With r²SCAN, we obtain for dibismuth tetroxide (C2/c, no. 15) a modulus of rigidity of 46 GPa and an elastic modulus of 115 GPa.